Computed values

crystal; space group; case; theory; mh* (harmonic average over directions) [m_0]
InHF2; No. 123; -1.6% isotropic strain within the (001) plane; GGA-PBE; 0.587